In0.25Ga0.75As0.1875Sb0.8125/In0.1875Ga0.8125As0.0625Sb0.9375 on Al0.9375Ga0.0625Sb(001) was studied in HSE06 with spin–orbit coupling, where its CBO (second layer − the first layer) equals 0.120 eV, its VBO (first layer − the second layer) equals -0.032 eV, its calculated energy gap of the first layer equals 0.265 eV and its calculated energy gap of the second layer equals 0.354 eV.

CuAu(101) deposited on Ta2C(01−11) (anti-CdI2 type) was studied in r2SCAN+rVV10, where its work of separation (WoS) equals 2.99 J/m2, its adhesion work (no more than twice the surface energy of the metal) equals 2.81 J/m2, its equilibrium wetting angle θeq equals 0 ° and its interface spacing equals 2.10 Å.

Within r2SCAN+rVV10, K(110) deposited on VSi-terminated V3Si(001) (A15 type) is found to have a work of separation (WoS) of 1.18 J/m2, an adhesion work (no more than twice the surface energy of the metal) of 0.26 J/m2, an equilibrium wetting angle θeq of 0 ° and an interface spacing of 2.67 Å.

Within r2SCAN+rVV10 with HSE06 band edges, Ca4P2O(101) deposited on Te4O9(0001) is found to have a VBO (film − the substrate) of 1.92 eV and a CBO (film − the substrate) of 0.34 eV.

Within HSE, Se in place of P at the interface of In0.5Al0.5P on In0.5Ga0.5P(001) (1.55×10¹⁴ per cm²) is found to have an E_seg (relative to bulk In0.5Ga0.5P) of 0.03 eV, an E_seg (relative to bulk In0.5Al0.5P) of -0.02 eV and an energy change on moving the impurity from the interior of In0.5Ga0.5P to the interior of In0.5Al0.5P of 0.05 eV.

CrO2(110) on top of SiC2N4(100) was studied in r2SCAN+rVV10 with HSE06 band edges (remark: this method failed a lab check: a barrier's change between two metals on one substrate), where its φBn equals 4.77 eV and its φBp equals 0.80 eV.

the CuGa2/6H-SiC(0001) contact was studied in r²SCAN, where its specific interfacial energy equals 1.03 J/m2.

Within r2SCAN+rVV10, W(110) deposited on Ta3N5(011) (pseudobrookite type) (remark: this method failed its lab check) is found to have a work of separation (WoS) of 2.58 J/m2, an adhesion work (no more than twice the surface energy of the metal) of 2.58 J/m2 and an equilibrium wetting angle θeq of 110 °.

Al(111) deposited on La2SiO5(−101) (X1 oxyorthosilicate type) was studied in r2SCAN+rVV10, where its interface spacing equals 2.14 Å.

Within r2SCAN+rVV10 with HSE06 band edges, cubic ZrO2(111) deposited on CdAs2(100) is found to have a VBO (film − the substrate) of -3.61 eV and a CBO (film − the substrate) of 0.47 eV.

Within HSE06 with spin–orbit coupling, the In0.6875Ga0.3125As0.375P0.625/In0.6875Ga0.3125As0.25P0.75 heterojunction grown on InP(001) is found to have a CBO (second layer − the first layer) of 0.065 eV, a VBO (first layer − the second layer) of 0.030 eV, a calculated energy gap of the first layer of 1.037 eV and a calculated energy gap of the second layer of 1.131 eV.

monolayer WSi2N4 on Fe(100) was studied in r2SCAN+rVV10, where its unrelaxed work of separation W_sep equals 0.423 J/m2, its interface distance d equals 3.04 Å, its contact work function equals 3.781 eV and its vacuum-level shift ΔE_vac upon sheet adsorption equals -0.717 eV.

Cu(111) deposited on CoSi(110) (FeSi type) was studied in r2SCAN+rVV10, where its work of separation (WoS) equals 3.05 J/m2, its adhesion work (no more than twice the surface energy of the metal) equals 3.05 J/m2, its equilibrium wetting angle θeq equals 50 ° and its interface spacing equals 1.60 Å.

Within r2SCAN+rVV10, Al(111) deposited on CaF2(110) (fluorite type) is found to have an interface spacing of 2.31 Å.

the Ni3Si/Si(110) contact, with Sb segregated at the interface was studied in r²SCAN, where its specific interfacial energy equals 0.75 J/m2.

Within r2SCAN with HSE06 band edges, the Li/AlGaN2(10-10) contact (remark: this method failed its lab check) is found to have a φBn of 1.89 eV and a φBp of 2.29 eV.

the MoSi2/Si(001) contact, with Ti segregated at the interface was studied in r2SCAN with HSE06 band edges (remark: this method failed its lab check), where its φBn equals 0.55 eV and its φBp equals 0.57 eV.

MoNi3 on ZnO(0001) was studied in r²SCAN, where its specific interfacial energy equals 2.00 J/m2.

Within r2SCAN+rVV10, P-3m1 Ag2F(01-11) on Fm-3m ZrO2(111) is found to have a minimum interfacial distance of 2.07 Å and an interface dipole Δ of -0.37 eV.

Within HSE, substitutional In on the Si site at the C49-TiSi2(021)/Si(110) interface (impurity sheet density 1.19×10¹⁴ cm⁻²) (remark: a lone dopant may differ; an idealized interface; the same calculation in r2SCAN failed its lab check) is found to have a Schottky barrier height for electrons of 0.44 eV and a ΦBp of 0.71 eV.

Within r2SCAN+rVV10, MoO3(100) covered by SmSI(0001) is found to have a work of interfacial separation of 0.18 J/m2, a minimum interfacial distance of 3.35 Å and an interface dipole Δ of -0.29 eV.

Ag(100) on top of CrSBr(001) was studied in r2SCAN+rVV10 with HSE06 band edges (remark: this method failed a lab check: a barrier's change between two metals on one substrate), where its φBn equals 0.36 eV and its φBp equals 1.37 eV.

the InxAl1−xAs (x = 0.25)/AlP heterojunction grown on AlAs0.9375P0.0625(001) was studied in HSE06 with spin–orbit coupling, where its CBO (second layer − the first layer) equals -0.501 eV, its VBO (first layer − the second layer) equals 0.589 eV, its calculated energy gap of the first layer equals 1.794 eV and its calculated energy gap of the second layer equals 1.882 eV.

Within r2SCAN+rVV10, monolayer GaTe on Os(0001) is found to have an unrelaxed work of separation W_sep of 1.237 J/m2, an interface distance d of 2.528 Å, a contact work function of 5.497 eV and a vacuum-level shift ΔE_vac upon sheet adsorption of -1.177 eV.